Computed values

r2SCAN + T-matrix and Boltzmann transport predicts that N(O) in monoclinic zirconium oxide (P2_1/c) (O site with CN = 3, q = -1, defect conc. 1E20/cm3, excl. free-carrier scattering, direction-averaged) (remark: this method missed its lab check on dopants that give free carriers; the defect's scattering is probably a little low; the host's anharmonic force constants fit less well than usual) has a lattice thermal conductivity at 300 K (with only the defect's force-constant change) of 10.5 W/(m K).
DFT-LDA predicts that polar orthorhombic (Pca21) ZrO2 with Sm on 6.25% of the cation sites and compensating vacancies on 1.56% of the O sites (stress-free, one quasi-random Zr30Sm2O63 cell) (remark: not checked against measurements) has a lattice constant a of 5.230 Å, a lattice constant b of 5.037 Å and a lattice constant c of 5.066 Å.
HSE06 ΔSCF on r2SCAN+rVV10 geometries gives an F atom (in F5W; bonded to W; F-W 1.85 Å) of the adsorbed product of the step O-H* + WF6 → O-WF5* + HF on surface-hydroxylated m-HfO2(-111) (2.3 OH_t and 2.3 OH_br per nm²) (adsorbed at a surface density of 0.76 × 10¹⁴ per cm²) (remark: its lab check passed, but had no case like this; the product may have lower forms) a core-level F 1s binding energy (from the vacuum level of the adsorbate-free surface, calibrated to one measured line) of 689.84 eV.
HSE predicts that Li(C) in diamond (carbon) has a zero phonon line (electron capture at charge 0) of 2.91 eV, a relaxation energy (electron capture at charge 0) of 0.17 eV, a mean phonon energy (electron capture at charge 0) of 124 meV, a lower bound on the Huang Rhys factor (electron capture at charge 0) of 1.4, a classical barrier to nonradiative capture (electron capture at charge 0) of 10.91 eV and an emission peak if radiative (electron capture at charge 0) of 2.73 eV.
rev-vdW-DF2//r2SCAN+rVV10 predicts that the etch step (*Si)SiHCl2 + HCl(g) → *SiH + SiHCl3(g) (HCl breaking the last Si-Si back bond) on Si(111), with one H on each top Si atom (1.15 nm² cell) (remark: not checked against measurements) has an adsorption energy before reaction (negative if bound) of -0.21 eV, a reaction energy (from the separated reactants to the separated products) of -0.49 eV, a reaction energy (from the separated reactants to the adsorbed products, before desorption) of -0.75 eV and a desorption energy of the gaseous product of 0.27 eV.
B2GP-PLYP-D3(BJ)//ωB97X-D3(BJ) predicts that gaseous P(NMe2) (name: (dimethylamido)phosphorus) (remark: not checked against measurements) has a vertical ionization energy of 6.85 eV, an adiabatic ionization energy of 6.76 eV, a vertical electron affinity of 0.42 eV, an adiabatic electron affinity of 0.60 eV and an anion vertical detachment energy of 0.68 eV.
HISS gives interstitial carbon near the 4H-SiC(11-20)/SiO2 interface (0.9 Å into the amorphous SiO2 from interface 1, bonded to 1 C + 1 O at charge +2, bonded to 1 O at charge -2, Fermi level at the VBM of 4H-SiC, against graphite) (remark: one site in one model; includes a wider rearrangement of the stack; the defect moves or rebonds away from this site; not checked against measurements) a formation energy (charge 0) of 1.16 eV.
r2SCAN+rVV10 gives the reaction NH2* + H* → NH* + H2(g) (elimination from an adsorbed fragment; the group's H leaves with the other site's H) at two neighbouring top atoms (Al-NH2 and Al-H) on AlN(0001) with H background coverage around the reaction site (0.75 ML H coverage, 1.00 nm² surface cell) (remark: not checked against measurements; the surface rearranged as it relaxed) a reaction energy (to the separated products) of 0.93 eV, a reaction energy (to the adsorbed products, before desorption) of 0.55 eV and a desorption energy of the gaseous product of 0.37 eV.
PBEsol ΔSCF on r2SCAN+rVV10 geometries gives a surface Ir atom (bonded to 9 Ir, and to Ta of the adsorbate; 0.1 Å above the adsorbate-free surface's top heavy atom) beside the adsorbed product of the step TaCl5 → TaCl4* + Cl* on uncovered (111) face of iridium (adsorbed at a surface density of 0.98 × 10¹⁴ per cm²) (remark: its lab check passed, but had no case like this; the product may have lower forms) a core-level Ir 4f7/2 binding energy (from the Fermi level, calibrated to one measured line) of 60.64 eV and a core-level Ir 4f7/2 binding-energy shift (relative to the substrate's own line) of -0.16 eV.
transition-state theory on r2SCAN+rVV10 predicts that the reaction MoO2Cl2 → MoO2Cl* + Cl* at a full inhibitor layer of trimethoxy(phenyl)silane (bound by SiPh(OMe)3 → SiC9H13O3* + ½ H2; 1.3 per nm²), less one molecule per cell, on clean (110) facet of Mo (cell footprint 1.54 nm², gas pressure set to 10 Pa) (remark: not checked against measurements; an upper limit; with estimated vibrations) has a log10 of the net rate per site in s⁻¹, ignoring competing reactions (250 °C) of 4.2, a log10 of the net rate per site in s⁻¹, ignoring competing reactions (400 °C) of 4.2 and a log10 of the net rate per site in s⁻¹, ignoring competing reactions (550 °C) of 4.1.
r2SCAN+rVV10 predicts that the midpoint configuration between AbC AcB and AbC BaC in antiparallel-stacked bilayer PtS2 (out-of-plane pressure of 8 GPa, stacking labeled bottom to top, anions in uppercase) (remark: not checked against measurements) has an energy (enthalpy) relative to AbC AcB stacking of 78.83 meV per unit cell and an interlayer spacing between the facing atomic planes of 2.447 Å.
scalar-relativistic CCSD(T) gives an isolated pair of neutral Rb and I atoms (lowest electronic state found, head-on collision, by centre-of-mass energy) (remark: not checked against measurements) a distance of closest approach (at 1 eV) of 2.283 Å, a distance of closest approach (at 3 eV) of 2.173 Å, a distance of closest approach (at 10 eV) of 1.938 Å, a distance of closest approach (at 30 eV) of 1.619 Å, a distance of closest approach (at 100 eV) of 1.263 Å and a distance of closest approach (at 300 eV) of 0.961 Å.
rev-vdW-DF2//r2SCAN+rVV10 gives the reaction Cl(g) → Cl(surface) on clean Ag(100) surface after uptake of 18.1 Cl atoms/nm² (surface area of 1.33 nm² per cell) (remark: r2SCAN+rVV10 missed its lab check; a rebuilt layer, which a real surface needn't reach) a mean reaction energy (from zero up to this coverage) of -2.66 eV.
ωB97X-D3(BJ) predicts that gaseous ZrCl3(NMe2)⁻ (doublet, anion of: trichloro(dimethylamido)zirconium) has a shortest Zr-Cl distance (center to ligand) of 2.449 Å, a longest Zr-Cl distance (center to ligand) of 2.462 Å, a Zr-N distance of 2.038 Å, a smallest Cl-Zr-Cl angle of 102 degrees, a largest Cl-Zr-Cl angle of 131 degrees and a smallest Cl-Zr-N angle of 99 degrees.
r²SCAN gives the (30-31)[1-210] symmetric tilt grain boundary in hcp Zr (remark: not checked against measurements; r2SCAN puts another bulk phase lower; a lower structure may exist; the work of separation may be too high; may not be converged; may depend on the cell's size) a work of separation of 3.12 J/m².
r²SCAN gives an In atom (bonded to 6 O; 3.31 Å from the defect) at interstitial H (charge -1; as H on metal; nearest metals Zn at 1.6 Å, In at 2.1 Å, Zn at 2.6 Å, Zn at 2.7 Å and Zn at 3.1 Å) in amorphous In-Ga-Zn-O (In:Ga:Zn = 3:1:2) (remark: such values missed their lab check, which had only other elements; a learned potential made the glass; usually not the lowest form at this charge) a quadrupole coupling C_Q of ¹¹⁵In of -223 MHz and a field-gradient asymmetry η of 0.69.
r2SCAN+rVV10 predicts that Ca/Hf co-substituted wurtzite GaN with cation-site fractions of 8.33% Ca and 8.33% Hf ((0001)-oriented film at -2% biaxial strain, single Ga40Ca4Hf4N48 special quasirandom structure) (remark: not checked against measurements) has a longitudinal sound speed along c at open circuit of 7.33 km/s.
ωB97X-D3(BJ) gives gaseous Nb(O)H3⁺ (doublet, rearranged, cation of: trihydridooxoniobium) a Hirshfeld charge on the Nb atom of 1.16 e, a Hirshfeld charge on the O atom of -0.25 e, a least positive Hirshfeld charge on one H atom of -0.09 e, a most positive Hirshfeld charge on one H atom of 0.10 e, a Hirshfeld spin population on the Nb atom of 0.95 and a Hirshfeld spin population on the O atom of -0.04.
ωB97X-D3(BJ) gives gaseous MgH(tBu)⁻ (doublet, anion of: (tert-butyl)hydridomagnesium) a Mg-H distance (center to ligand) of 1.791 Å, a Mg-C distance (center to ligand) of 2.184 Å and a C-Mg-H angle of 117 degrees.
rev-vdW-DF2 gives the reaction Ni(EtCp)2* → Ni(EtCp)* + (EtCp)* on Si-terminated NiSi2(111) (remark: this method missed its lab check; the path may rise further; only an estimate, as no saddle converged) an activation barrier from the adsorbed reactant of 0.80 eV and an energy of the transition state relative to the gas-phase reactant of -0.76 eV.
r2SCAN+rVV10//rev-vdW-DF2 predicts that CH3CH2CH adsorbed on Pt(111) (remark: the same calculation in rev-vdW-DF2 missed its lab check) has a formation energy (against CH4(g) and H2(g)) of 1.71 eV.
r2SCAN+rVV10 predicts that Hf(NEtMe)4 adsorbed on β-Si3N4(0001) with 6.0 OH and 6.0 NH per nm² (coverage 0.67 per nm², reacted: HfC12H33N4 (with H from the surface, on O)) (remark: not checked against measurements; the surface is metastable, as it has a lower form; other products may be lower) has a reactive adsorption energy from the gas (negative if exothermic) of -2.03 eV.
binary-encounter-Bethe (BEB) theory on Hartree-Fock orbitals with an ωB97M-V threshold predicts that gaseous BHEt (name: ethylhydridoboron) (remark: not checked against measurements) has a total electron-impact ionization cross section at 8 eV of 0.0369 Å², a total electron-impact ionization cross section at 10 eV of 0.340 Å², a total electron-impact ionization cross section at 12 eV of 0.610 Å², a total electron-impact ionization cross section at 15 eV of 1.28 Å², a total electron-impact ionization cross section at 20 eV of 3.06 Å² and a total electron-impact ionization cross section at 30 eV of 5.70 Å².
r2SCAN + Landauer transport predicts that Ni substituting for Al at the Σ9 (221)[1-10] symmetric tilt grain boundary in CsCl-type NiAl (4.06 solute atoms per nm²) (remark: this method missed its lab check on pure metals' clean boundaries; a lower structure may exist; may not be converged) has a specific resistance added to the clean boundary's of 0.090 fΩ m², a specific resistance of 1.21 fΩ m², a mean electron reflection probability of 56.1 % and a Landauer conductance per area of 0.4652 ×10¹⁵ S/m².
PBEsol on r2SCAN geometries gives Ge_Ti in a-Ti42C17N41 (sample mean, one value per site) (remark: not checked against measurements; a learned potential made the glass; some hops end in hardly any well; sites were chosen for an easy hop of the host's atom) a barrier to hop into a neighbouring Ti vacancy of 0.95 eV.
DFT-LDA predicts that polar orthorhombic (space group No. 29) HfO2 co-substituted with La (6.25% of cation sites) and Ce (3.12% of cation sites) plus compensating O-site vacancies (1.56% of O sites) (fully relaxed Hf29La2CeO63 supercell, one special quasi-random structure) (remark: not checked against measurements) has a mean optical permittivity of 5.23.
transition-state theory on rev-vdW-DF2//r2SCAN+rVV10 gives the ligand transfer F* + HCl → Cl* + HF, which hands Cl to a top Al atom (originally bonded to 5 F) on amorphous AlF3 (1.39 nm² cell) (remark: r2SCAN+rVV10 missed its lab check on barriers; a higher saddle may lie on the way; one site of one small amorphous model; the barrier may be largely the molecule's release from another site; the products lie above the transition state) a log10 of the rate of crossing the barrier in s⁻¹ (from the gas at 1 Torr, per free site, 150 °C) of 0.3, a log10 of the rate of crossing the barrier in s⁻¹ (from the gas at 1 Torr, per free site, 250 °C) of 0.7, a log10 of the rate of crossing the barrier in s⁻¹ (from the gas at 1 Torr, per free site, 350 °C) of 1.0, a log10 of the rate constant of crossing the barrier in s⁻¹ (from the adsorbed state, 150 °C) of 2.9, a log10 of the rate constant of crossing the barrier in s⁻¹ (from the adsorbed state, 250 °C) of 4.8 and a log10 of the rate constant of crossing the barrier in s⁻¹ (from the adsorbed state, 350 °C) of 6.1.
HISS gives an O vacancy near the interface of amorphous Al2O3 on the (001) surface of bixbyite In2O3 (5.2 Å into the amorphous Al2O3 from interface 1, total charge 0, reaction: the O vacancy + H2 → 2 H on its cations) (remark: one path at one site in one model; not checked against measurements) an energy of the initial state relative to the neutral site alone and H2 in the gas of 0.64 eV, an energy of the transition state relative to the neutral site alone and H2 in the gas of 1.43 eV and an energy of the final state relative to the neutral site alone and H2 in the gas of -1.02 eV.
HSE06-D3(BJ)//r2SCAN+rVV10 gives the reaction O-H* + Ru(EtCp)(dmpd) → O-Ru(EtCp)* + Hdmpd (first ligand exchange; dmpd = 2,4-dimethylpentadienyl) on hydroxylated α-Al2O3(0001), with 15.3 bridging OH per nm² (1.37 nm² cell) (remark: r2SCAN+rVV10 missed its lab check on barriers; a higher saddle may lie on the way; a lower path may exist; includes a rearrangement after desorption; the saddle covers only part of the step) an overall barrier (largest rise from any state to a later one, desorption included) of 3.14 eV.
optB88-vdW//rev-vdW-DF2 predicts that the reaction SiI3CH2CHCH2* → SiI2CH2CHCH2* + I* on Co/Si-terminated CoSi(100) (remark: the same calculation in rev-vdW-DF2 missed its lab check) has an activation barrier from the adsorbed reactant of 0.20 eV and an energy of the transition state relative to the gas-phase reactant of -2.16 eV.
ωB97M-V//ωB97X-D3(BJ) predicts that the gas-phase dissociation PH2Et⁺ → PH2⁺ + C2H5 (remark: not checked against measurements) has a dissociation energy at 0 K of 3.82 eV.
rev-vdW-DF2 predicts that the reaction Al(acac)* → Al* + acac* on Al-terminated RuAl(100) (acac: acetylacetonate) has a Al-O distance in the transition state (breaking bond) of 3.37 Å, a magnitude of the transition state's imaginary frequency (rigid slab) of 46 cm-1, a net Bader charge on the adsorbate in the transition state of -1.23 e and a zero-point correction to the forward barrier of 0.00 eV.